Calculated properties

ZnGaAlO4 in Imma was studied in DFT-HSE06, where its calculated least direct gap equals 5.18 eV and its calculated band gap with spin-orbit coupling equals 5.10 eV.
Rh2PtSn in R-3m was studied in DFT-r2SCAN, where its net magnetic moment equals 0.00 μB per atom.
Within r2SCAN+rVV10, MgZnHfS4 in P4_122 is found to have a bulk modulus of 82 GPa.
Within DFT-r2SCAN, CoNi12Ga2Sb in P4/mmm is found to have a density of 9.38 g/cm³, an energy above competing phases of 15 meV/atom, a cohesive energy of 4.46 eV/atom and a states at Fermi level of 0.64 per eV per atom.
Within DFT-r2SCAN, Ti8Ga2C4Bi3(0001) surface in R3 is found to have a surface energy of 0.06 J/m².
Within DFT-r2SCAN, Ti6AlGe in P-6m2 is found to have a shear modulus of 39 GPa and a Young's modulus of 105 GPa.
Within DFT-r2SCAN, a Cu(i) center in Na7Bi2Nb5O21 in R3 is found to have a binding energy of one added Cu atom of -0.13 eV, a volume that one added Cu atom takes up of 20.4 Å³ and a change of the cell's net moment with one Cu atom added of 1 μB.
Zn2Ga2O5 in R3m was studied in DFT-r2SCAN, where its net magnetic moment equals 0.00 μB per atom.